| crystal | symmetry | functional | remark | E_form [eV/atom] |
|---|---|---|---|---|
| BeZnSi2As4 | I-4 | DFT (PBEsol) | - | -0.18 |
| Na₄ZnAs₂ | R3̄m | MS2 | doubtful: it includes the strain energy of another functional's geometry | -0.42 |